Compound & System & Theory & Remark & Result \\
\hline
amorphous InGaZnO$_{4}$ quenched at 270 K/ps & H atom (neighbours Zn at 1.74 Å (which has 4 O), In at 2.06 Å (5 O); nearest O at 2.33 and 2.42 Å) with the most spin in its sphere at interstitial H (charge 0; as H on metal; nearest metals Zn at 1.7 Å, In at 2.1 Å, Ga at 2.7 Å, Zn at 2.8 Å and Ga at 3.0 Å) & LAK on r2SCAN geometries & a learned potential made the glass; the structure isn't a minimum in HSE06; this form is never the stable one in HSE06 & net s spin on the atom (in its PAW sphere) 0.182 electrons \\
amorphous indium gallium zinc oxide with an atomic ratio of In:Ga:Zn = 1:3:2 & Ga atom (neighbours O at 1.83, 1.84 and 1.89 Å; nearest metal Ga at 2.92 Å; 1.68 Å from the defect) with the most spin in its sphere at an O vacancy (charge +1; the missing O was bonded to 2 Ga and 1 Zn; nearest metals Ga at 1.7 Å, Ga at 1.7 Å, Zn at 2.6 Å, Ga at 3.3 Å and Zn at 3.5 Å) & HSE06 on r2SCAN geometries & a learned potential made the glass; this form is never the stable one in HSE06 & net s spin on the atom (in its PAW sphere) 0.109 electrons; net p spin on the atom (in its PAW sphere) 0.122 electrons; net d spin on the atom (in its PAW sphere) 0.007 electrons \\
amorphous ternary oxide containing indium and zinc in a mole ratio of 1 to 3 & Zn atom (neighbours O at 1.92, 1.95 and 1.98 Å; H at 1.63 Å; nearest metal Zn at 2.82 Å; 1.63 Å from the defect) at an O vacancy holding two H (charge +1; as two H on metals; the missing O was bonded to 1 In and 3 Zn; nearest metals Zn at 1.9 Å, Zn at 2.1 Å, Zn at 2.2 Å, In at 2.4 Å and Zn at 3.0 Å) & LAK on r2SCAN geometries & a learned potential made the glass; the structure isn't a minimum in HSE06; this form is never the stable one in HSE06 & net s spin on the atom (in its PAW sphere) 0.006 electrons; net p spin on the atom (in its PAW sphere) 0.017 electrons; net d spin on the atom (in its PAW sphere) 0.021 electrons \\
amorphous ternary oxide containing indium and zinc in a mole ratio of 1 to 5 & In atom (neighbours O at 2.11, 2.12, 2.17, 2.20 and 2.26 Å; nearest metal In at 3.10 Å; 5.67 Å from the defect) at an O vacancy (charge +1; the missing O was bonded to 3 In; nearest metals In at 1.9 Å, In at 2.2 Å, In at 2.9 Å, Zn at 3.1 Å and Zn at 3.2 Å) & LAK on r2SCAN geometries & a learned potential made the glass; it may ionize in a larger cell; this form is never the stable one in HSE06 & net s spin on the atom (in its PAW sphere) 0.001 electrons; net p spin on the atom (in its PAW sphere) 0.000 electrons; net d spin on the atom (in its PAW sphere) 0.000 electrons \\
amorphous indium gallium zinc oxide with an atomic ratio of In:Ga:Zn = 2:1:2 & O atom (neighbours Ga at 1.96 Å (which has 5 O), Zn at 2.10 Å (5 O), In at 2.13 Å (5 O), Ga at 2.20 Å (4 O); 1.94 Å from the defect) at an O vacancy (charge +1; the missing O was bonded to 1 In and 2 Ga; nearest metals Ga at 1.7 Å, Ga at 1.9 Å, In at 2.6 Å, Ga at 3.1 Å and Zn at 3.4 Å) & HSE06 on r2SCAN geometries & a learned potential made the glass; this form is never the stable one in HSE06 & net s spin on the atom (in its PAW sphere) 0.005 electrons; net p spin on the atom (in its PAW sphere) 0.048 electrons \\
amorphous indium gallium zinc oxide with an atomic ratio of In:Ga:Zn = 1:1:4 & O atom (neighbours Zn at 1.93 Å (which has 4 O), Zn at 1.95 Å (4 O), Zn at 1.95 Å (4 O), Zn at 2.31 Å (5 O); 2.36 Å from the defect) with the most spin in its sphere at interstitial H (charge 0; as H on metal; nearest metals Zn at 1.8 Å, Zn at 2.0 Å, In at 2.4 Å, Zn at 2.6 Å and In at 3.0 Å) & LAK on r2SCAN geometries & a learned potential made the glass; the structure isn't a minimum in HSE06; this form is never the stable one in HSE06 & net s spin on the atom (in its PAW sphere) 0.005 electrons; net p spin on the atom (in its PAW sphere) 0.205 electrons \\
amorphous indium gallium zinc oxide with an atomic ratio of In:Ga:Zn = 3:1:1 & In atom (neighbours O at 2.04, 2.06, 2.11 and 2.18 Å; nearest metal Ga at 3.06 Å; 2.29 Å from the defect) at an O vacancy (charge +1; the missing O was bonded to 2 In, 1 Ga and 1 Zn; nearest metals Ga at 1.6 Å, In at 2.2 Å, In at 2.3 Å, Zn at 2.6 Å and Ga at 3.2 Å) & DFT (r2SCAN) & a learned potential made the glass; the structure isn't a minimum in HSE06; it may ionize in a larger cell; this form is never the stable one in HSE06 & net s spin on the atom (in its PAW sphere) 0.008 electrons; net p spin on the atom (in its PAW sphere) 0.001 electrons; net d spin on the atom (in its PAW sphere) 0.003 electrons \\
amorphous In-Ga-Zn oxide (In:Ga:Zn = 10:1:1) & Zn atom (neighbours O at 2.00, 2.02, 2.03, 2.10 and 2.17 Å; H at 1.83 Å; nearest metal Ga at 2.75 Å; 1.83 Å from the defect) at interstitial H (charge 0; as H on metal; nearest metals Zn at 1.8 Å, In at 2.4 Å, Ga at 2.7 Å, In at 3.0 Å and Ga at 3.1 Å) & HSE06 on r2SCAN geometries & a learned potential made the glass; this form is never the stable one in HSE06 & net s spin on the atom (in its PAW sphere) -0.005 electrons; net p spin on the atom (in its PAW sphere) 0.003 electrons; net d spin on the atom (in its PAW sphere) 0.042 electrons \\
amorphous Ga-Zn oxide (Ga:Zn = 2:1) & Zn atom (neighbours O at 1.85, 1.89 and 1.91 Å; nearest metal Ga at 2.89 Å; 4.3 Å from the defect) at an O vacancy (charge +1; the missing O was bonded to 3 Ga; nearest metals Ga at 1.9 Å, Ga at 2.1 Å, Ga at 2.4 Å, Ga at 2.8 Å and Zn at 3.1 Å) & LAK on r2SCAN geometries & a learned potential made the glass; this form is never the stable one in HSE06 & net s spin on the atom (in its PAW sphere) 0.004 electrons; net p spin on the atom (in its PAW sphere) 0.002 electrons; net d spin on the atom (in its PAW sphere) 0.001 electrons \\
amorphous Ga$_{2}$O$_{3}$ (a-Ga$_{2}$O$_{3}$) & H atom (neighbours Ga at 1.59 Å (which has 3 O), Ga at 2.02 Å (4 O); nearest O at 2.73 and 2.74 Å) at an O vacancy holding two H (charge +1; as one H on metal and a hydroxyl; the missing O was bonded to 3 Ga; nearest metals Ga at 1.9 Å, Ga at 1.9 Å, Ga at 2.5 Å, Ga at 3.3 Å and Ga at 3.5 Å) & LAK on r2SCAN geometries & a learned potential made the glass; this form is never the stable one in HSE06 & net s spin on the atom (in its PAW sphere) 0.001 electrons \\
amorphous ternary oxide containing indium and gallium in a mole ratio of 1 to 5 & Ga atom (neighbours O at 1.84, 1.84, 1.86 and 1.89 Å; nearest metal Ga at 2.92 Å; 4.32 Å from the defect) at an O vacancy (charge +1; the missing O was bonded to 1 In and 2 Ga; nearest metals Ga at 1.8 Å, In at 2.0 Å, Ga at 2.5 Å, Ga at 3.4 Å and Ga at 3.5 Å) & DFT (r2SCAN) & a learned potential made the glass & net s spin on the atom (in its PAW sphere) 0.006 electrons; net p spin on the atom (in its PAW sphere) 0.005 electrons; net d spin on the atom (in its PAW sphere) 0.000 electrons \\
amorphous ternary oxide containing indium and gallium in a mole ratio of 1 to 1 & In atom (neighbours O at 2.07, 2.10, 2.10, 2.16 and 2.26 Å; nearest metal In at 3.17 Å; 5.02 Å from the defect) at an O vacancy (charge +1; the missing O was bonded to 1 In and 2 Ga; nearest metals In at 1.5 Å, Ga at 1.8 Å, Ga at 3.5 Å, Ga at 3.5 Å and In at 3.5 Å) & DFT (r2SCAN) & a learned potential made the glass; this form is never the stable one in HSE06 & net s spin on the atom (in its PAW sphere) 0.002 electrons; net p spin on the atom (in its PAW sphere) 0.002 electrons; net d spin on the atom (in its PAW sphere) 0.001 electrons \\